Simulation summary

Task: estimate the DFT-LDA result for the (100) surface of ScZnSn in Pnma (film 13.3 angstroms in thickness).
Answer: work function 4.17 eV

Q: What does r2SCAN meta-GGA give for TaPd3 in P6_3/mmc?
A: The density of states within about 0.2 eV of the Fermi level is 0.461 states/eV per atom.

Q: What does MS2 give for Mg3HgTe2Se2 in Cmm2?
A: The theoretical band gap is 1.42 eV.

Task: estimate the r2SCAN+rVV10 result for a neutral nickel monovacancy (next to 2 Ge and 10 Ni) in Ni8Ge in I4/mmm (cell size N_atoms = 27) (remark: doubtful).
Answer: net spin moment of the cell 11.52 μB

Q: What does PET-OMat-S (machine-learned potential) give for CsBiN in C2/m (remark: doubtful: it relaxed to a cell whose proportions differ from the given one's by over 8%)?
A: The volume is 42.4 Å³ per atom.

Q: What does r2SCAN+SOC give for the (110) surface of Au2Al in Fm-3m (4.2 Å film) (remark: doubtful: it includes the strain energy of another functional's geometry)?
A: The surface energy is 0.94 J/m².

Task: estimate the PBEsol+DMFT result for Fe4CoGe2 in R-3m.
Answer: largest lasting moment of a d shell in the paramagnet 2.106 μB and largest instantaneous moment of a d shell 2.468 μB

Q: What does GW (G₀W₀@r2SCAN) give for LaAlTa2O8 in Cm?
A: The theoretical widest gap near the Fermi level is 5.329 eV and the theoretical gap between filled and empty levels is 5.329 eV.

Task: estimate the HSE06 hybrid DFT result for a neutral aluminum-on-nickel antisite defect (next to 6 Al and 4 Ni) in CaNi5Al7 in Imm2 (26-atom supercell, referenced to the pure elements) (remark: doubtful: it includes the strain energy of another functional's geometry).
Answer: formation energy -0.26 eV

Q: What does DFT (PBEsol) give for a neutral phosphorus-on-aluminum antisite defect in NiAs-type AlP in P6_3/mmc (P-rich limit, 72-atom supercell) (remark: doubtful)?
A: The formation energy is 0.48 eV.

Q: What does MS2 give for CsK3Au4 in Im-3m?
A: The formation energy is -0.04 eV per atom.

Q: What does HSE06 hybrid DFT give for a neutral native lithium interstitial in Cs2LiBi in Cmcm (cell size N_atoms = 32)?
A: The theoretical widest gap near the Fermi level is 0.820 eV and the theoretical gap between filled and empty levels is 0.000 eV.

Task: estimate the HSE06 hybrid DFT result for a neutral aluminum-on-gold antisite defect (13-fold site) in MgAu8Al2 in P-1 (cell size N_atoms = 33).
Answer: density of states within about 0.4 eV of the Fermi level 0.199 states/eV per atom

Task: estimate the r2SCAN meta-GGA result for the (010) surface of Ge3O4 in Pbam (8.4 Å film).
Answer: surface energy 0.41 J/m²

Q: What does r2SCAN meta-GGA give for an aluminum-on-indium substitution (next to 3 Cu and 7 Ni) in Ni5Cu3In4 in P2/m (on 1 of 8 sublattice sites)?
A: The substitution energy is -1.13 eV.

Q: What does HSE06 hybrid DFT give for the (100) surface of TaMnPt2 in I4/mmm (film 7.7 angstroms in thickness)?
A: The density of states within about 0.2 eV of the Fermi level is 0.433 states/eV per atom, the spin polarisation near the Fermi level is 4.95 % and the largest spin moment on one atom is 4.599 μB.